3C-carborundum in F-43m, no. 216, Ar_i, Δμi = 0 for all elements, relative to the elemental phases
functional: r2SCAN with HSE06 band edges
remark: a lower state may be missing; not checked against measurements
formation energy with Fermi level in mid gap: 13.83 eV
most stable charge with Fermi level in mid gap: 2 e